DFT results

1. bare W(110), trimethylaluminium adsorbed on a full inhibitor layer of aniline (bound by aniline → C6H6N* + ½ H2; 2.0 per nm²), 1.48 nm² cell: r2SCAN+rVV10 shortest distance from the molecule's Al to the surface's W 2.75 Å, height of the precursor's Al above the undisturbed layer's top heavy atom -0.1 Å